Computed values

Calculations on polar Pca2₁ orthorhombic HfO2 (+2% biaxially strained (111) film, homogeneous polarization reversal by polar/spacer layer interchange) with HSE06 on r²SCAN+rVV10 geometries (remark: not checked against measurements; may be too low, as this method's own top may lie elsewhere) yield a switching barrier Eb of 31.4 meV per formula unit.
Calculations on an In atom (neighbours O at 2.05, 2.09, 2.18, 2.24 and 2.25 Å; nearest metal In at 3.13 Å; 2.4 Å from the defect) at an O vacancy (charge +1; the missing O was bonded to 2 In and 1 Ga; nearest metals Ga at 1.7 Å, In at 1.9 Å, In at 2.4 Å, Zn at 3.2 Å and Zn at 3.3 Å) in amorphous InGaZnO4 (cooled at 3 K/ps) with LAK on r²SCAN geometries (remark: a learned potential made the glass; this form is never the stable one in HSE06) yield a s-orbital spin population in the atom's PAW sphere of -0.001 electrons, a p spin population ρp inside the atom's PAW sphere of -0.001 electrons and a local d spin magnetization in the PAW sphere of 0.001 electrons.
Calculations on a Si dangling bond (backed by two Si and one Ge) near the interface of nitrided SiO2 on Si0.75Ge0.25(110) strained to Si (0.9 Å into the Si0.75Ge0.25 from interface 2, total charge 0, reaction: Si• + H2 → Si-H + H) with r2SCAN meta-GGA (remark: one path at one site in one model; the released atom ends up bonded, not free; the same calculation in HSE06 missed its lab check) yield an initial-state energy relative to the isolated neutral dangling bond and gas-phase H2 of -0.04 eV, an energy at the top of the minimum-energy path relative to the unreacted neutral dangling bond and isolated H2 of 0.88 eV, an energy of the final state with respect to the neutral dangling bond plus free H2 of 0.29 eV and an asymptotic reaction energy (separated reactants to separated products) of 1.24 eV.
Calculations on In(C2H3O2)(OH)(H2O)4⁺ (aq) (octahedral, singlet, ligand bound by 1 carboxyl O; ligand, in any protonation state: acetate) with B3LYP-D4/C-PCM with no outer waters yield a r(In–O_carboxyl) of 2.160 Å, an In–O distance to the hydroxido ligand of 2.051 Å, a shortest In–OH2 bond length of 2.217 Å and a length of the longest indium–water bond of 2.280 Å.